Calculations on the reaction F(g) → F(surface) on F/RuAl(110) with 12.0 F atoms nm⁻² adsorbed on the originally clean surface (A = 1.00 nm² per surface cell) with RPBE//r2SCAN+rVV10 (remark: r2SCAN+rVV10 missed its lab check; a rebuilt layer, which a real surface needn't reach; r2SCAN+rVV10's magnetism here may be an artefact) yield a mean ΔE_rxn from zero up to this coverage of -4.74 eV. Calculations on the reaction H(g) → H(surface) on initially bare W(110), after adsorbing 28.3 H per nm² (0.85 nm² cell) with rev-vdW-DF2//r2SCAN+rVV10 (remark: r2SCAN+rVV10 missed its lab check) yield a mean ΔE_rxn from zero up to this coverage of -2.76 eV. With RPBE//r2SCAN+rVV10, we obtain for the reaction O(surface) + 2 HF(g) → 2 F(surface) + H2O(g) on rearranged form of fluorinated monoclinic ZrO2(-111), with F, after replacing 1.5 O per nm² by 2 F each (1.33 nm² cell) (remark: not checked against measurements; a rebuilt layer, which a real surface needn't reach) a mean ΔE_rxn from zero up to this coverage of -1.36 eV and a mean reaction energy between 0.8 nm⁻² and this coverage of -2.35 eV. With r2SCAN+rVV10, we obtain for the reaction 1/2 I2(g) → I(surface) on initially bare Cu(111), after adsorbing 1.5 I per nm² (0.66 nm² cell) (remark: this method missed its lab check) a mean ΔE_rxn from zero up to this coverage of -2.05 eV. Calculations on the reaction OH(surface) + HF(g) → F(surface) + H2O(g) on hydroxylated α-Al2O3(0001) at 15.3 bridging OH per 100 Å², after replacing 5.1 OH per 100 Å² by F (A = 1.37 nm² per surface cell) with r2SCAN+rVV10 (remark: not checked against measurements) yield a mean ΔE_rxn from zero up to this coverage of -0.70 eV and a mean reaction energy between 0.7 nm⁻² and this coverage of -0.69 eV. Calculations on the reaction OH(surface) + 1/2 Cl2(g) → Cl(surface) + 1/2 O2(g) + 1/2 H2(g) on α-cristobalite SiO2(101) with 4.9 single silanols per nm², after replacing 2.5 OH per nm² by Cl (1.63 nm² cell) with RPBE//r2SCAN+rVV10 (remark: not checked against measurements) yield a mean ΔE_rxn from zero up to this coverage of 1.60 eV. With RPBE//r2SCAN+rVV10, we obtain for the reaction HBr(g) → Br(surface) + 1/2 H2(g) on initially bare TiN(100), after adsorbing 2.8 Br per nm² (0.71 nm² cell) (remark: not checked against measurements) a mean ΔE_rxn from zero up to this coverage of -1.31 eV. With RPBE//r2SCAN+rVV10, we obtain for the reaction O(surface) + 2 HBr(g) → 2 Br(surface) + H2O(g) on initially bare anatase TiO2(101), after replacing 1.7 O per nm² by 2 Br each (1.16 nm² cell) (remark: not checked against measurements) a mean ΔE_rxn from zero up to this coverage of -0.33 eV and a mean reaction energy between 0.9 nm⁻² and this coverage of -0.32 eV. With r2SCAN+rVV10, we obtain for the reaction O(surface) + 2 HF(g) → 2 F(surface) + H2O(g) on initially bare amorphous InGaZnO4, after replacing 6.0 O per nm² by 2 F each (1.16 nm² cell) (remark: not checked against measurements; one patch of a glass that a learned potential made) a mean ΔE_rxn from zero up to this coverage of -1.90 eV and a mean reaction energy between 3.4 nm⁻² and this coverage of -1.68 eV. With r2SCAN+rVV10, we obtain for the reaction OH(surface) + 1/2 Cl2(g) → Cl(surface) + 1/2 O2(g) + 1/2 H2(g) on OH-terminated amorphous HfO2 (6.7 nm⁻² initially) after OH-to-Cl exchange of 1.7 nm⁻² (A = 1.20 nm² per surface cell) (remark: not checked against measurements; a rebuilt layer, which a real surface needn't reach; one patch of a glass that a learned potential made) a mean ΔE_rxn from zero up to this coverage of 0.99 eV. With r2SCAN+rVV10, we obtain for the reaction NH2(surface) + HF(g) → F(surface) + NH3(g) on F-exchanged β-Si3N4(0001) (initially 6.0 NH2 and 6.0 NH per nm², 6.0 NH2 per nm² replaced by F) (A = 1.50 nm² per surface cell) (remark: not checked against measurements) a mean ΔE_rxn from zero up to this coverage of -1.01 eV and a mean reaction energy between 4.0 nm⁻² and this coverage of -0.93 eV. With HSE06//r2SCAN+rVV10, we obtain for the reaction H(surface) + 1/2 I2(g) → I(surface) + 1/2 H2(g) on H-terminated Si(111) (one H per top Si atom) with 7.8 H per nm² replaced by I (A = 1.15 nm² per surface cell) (remark: r2SCAN+rVV10 missed its lab check on metals) a mean ΔE_rxn from zero up to this coverage of -0.45 eV. Calculations on the reaction OH(surface) + 1/2 Cl2(g) → Cl(surface) + 1/2 O2(g) + 1/2 H2(g) on hydroxylated MgO(111) with 13.1 of its 13.1 bridging OH groups per nm² replaced by Cl (A = 0.92 nm² per surface cell) with rev-vdW-DF2//r2SCAN+rVV10 (remark: not checked against measurements; a rebuilt layer, which a real surface needn't reach) yield a mean ΔE_rxn from zero up to this coverage of 1.85 eV. Calculations on the reaction HCl(g) → HCl(surface, split or whole) on hydroxylated bixbyite In2O3(111) slab with 3.4 OH_br per nm² plus 1.1 adsorbed HCl per nm² (A = 1.78 nm² per surface cell) with rev-vdW-DF2//r2SCAN+rVV10 (remark: not checked against measurements; a rebuilt layer, which a real surface needn't reach) yield a mean ΔE_rxn from zero up to this coverage of -1.87 eV and a mean reaction energy between 0.6 nm⁻² and this coverage of -1.83 eV. With (RPA+rSE)@PBEsol//r2SCAN+rVV10, we obtain for the reaction HCl(g) → HCl(surface, split or whole) on initially bare bixbyite Y2O3(111), after adsorbing 3.1 HCl per nm² (1.94 nm² cell) (remark: not checked against measurements; a rebuilt layer, which a real surface needn't reach; rSE may overbind here) a mean ΔE_rxn from zero up to this coverage of -2.70 eV. Calculations on the reaction 1/2 N2(g) → N(surface) on initially clean Al(111) after adsorption of 3.6 N atoms per nm² (A = 0.83 nm² per surface cell) with r2SCAN+rVV10 (remark: this method missed its lab check; a rebuilt layer, which a real surface needn't reach) yield a mean ΔE_rxn from zero up to this coverage of -1.70 eV and a mean reaction energy between 1.2 nm⁻² and this coverage of -1.85 eV. Calculations on the reaction NH3(g) → N(surface) + 3/2 H2(g) on initially clean Ir(111) after adsorption of 11.8 N atoms per nm² (A = 0.76 nm² per surface cell) with r2SCAN+rVV10 (remark: this method missed its lab check) yield a mean ΔE_rxn from zero up to this coverage of 1.46 eV. Calculations on the reaction O(g) → O(surface) on initially bare NiAl(110), after adsorbing 26.0 O per nm² (0.92 nm² cell) with r2SCAN+rVV10 (remark: this method missed its lab check; a rebuilt layer, which a real surface needn't reach) yield a mean ΔE_rxn from zero up to this coverage of -6.96 eV. With rev-vdW-DF2//r2SCAN+rVV10, we obtain for the reaction OH(surface) + 1/2 Br2(g) → Br(surface) + 1/2 O2(g) + 1/2 H2(g) on Br-substituted hydroxylated hexagonal La2O3(0001) (rearranged OH termination, 5.0 OH replaced per nm²) (A = 1.20 nm² per surface cell) (remark: not checked against measurements; a rebuilt layer, which a real surface needn't reach) a mean ΔE_rxn from zero up to this coverage of 1.16 eV. Calculations on the reaction O(surface) + 2 HCl(g) → 2 Cl(surface) + H2O(g) on reconstructed bare β-Ga2O3(010) after substitution of Cl for O (5.1 O sites per nm², 2 Cl per site) (A = 1.37 nm² per surface cell) with HSE06//r2SCAN+rVV10 (remark: not checked against measurements; a rebuilt layer, which a real surface needn't reach) yield a mean ΔE_rxn from zero up to this coverage of -1.65 eV and a mean reaction energy between 2.9 nm⁻² and this coverage of -1.03 eV. Calculations on the reaction HF(g) → F(surface) + 1/2 H2(g) on initially bare Si0.5Ge0.5(100), with buckled dimers (p(2×2)), after adsorbing 8.2 F per nm² (A = 1.23 nm² per surface cell) with RPBE//r2SCAN+rVV10 (remark: r2SCAN+rVV10 missed its lab check on metals; a rebuilt layer, which a real surface needn't reach; one random arrangement of the alloy) yield a mean ΔE_rxn from zero up to this coverage of -1.34 eV. With RPBE//r2SCAN+rVV10, we obtain for the reaction 1/2 F2(g) → F(surface) on F-decorated MoS2 single layer, 11.5 F adatoms per nm² (A = 1.40 nm² per surface cell) (remark: not checked against measurements; a rebuilt layer, which a real surface needn't reach; its electronic state is in doubt) a mean ΔE_rxn from zero up to this coverage of -1.73 eV and a mean reaction energy between 5.7 nm⁻² and this coverage of -1.80 eV. With RPBE//r2SCAN+rVV10, we obtain for the reaction N(surface) + 3/2 Br2(g) → 3 Br(surface) + 1/2 N2(g) on AlN(10-10), starting from the clean surface, with 3.2 N per nm² each exchanged for 3 Br (A = 0.93 nm² per surface cell) (remark: not checked against measurements; a rebuilt layer, which a real surface needn't reach) a mean ΔE_rxn from zero up to this coverage of -3.24 eV. Calculations on the reaction 1/2 F2(g) → F(surface) on initially bare GaN(10-10), after adsorbing 18.3 F per nm² (0.99 nm² cell) with r2SCAN+rVV10 (remark: not checked against measurements; a rebuilt layer, which a real surface needn't reach) yield a mean ΔE_rxn from zero up to this coverage of -3.33 eV and a mean reaction energy between 12.2 nm⁻² and this coverage of -3.44 eV.